First-principles data

* Pb2SnS2Te (P3m1, no. 156), neutral sulfur antisite on the tin site, 24-atom cell, from the pure elements: PBEsol (remark: doubtful: it includes the strain energy of another functional's geometry) formation energy 1.7 eV
* bcc Mo(001), 9.4 Å film: r2SCAN work function 3.8 eV [experimental value: work function 4.4 eV (single crystal, (001) face)]
* Zr2Rh2BiSb (R3m, no. 160): revPBE calculated smallest direct gap 1.416 eV
* LaAu (Pm-3m): PET-MAD-S 1.6 (machine-learned potential) volume 26 Å³ per atom